According to HSE06, Hf5Ti3C2N4 (space group P1) (remark: doubtful: it includes the strain energy of another functional's geometry) has a Hf4CN2–Ti4CN2 mixing energy (P1 endmembers as reference) of 44.45 meV/atom.